Q: What does optB88-vdW give for Sc3ZnGa2 in P4/mmm?
A: The density of states within about 0.2 eV of the Fermi level is 0.601 states/eV per atom.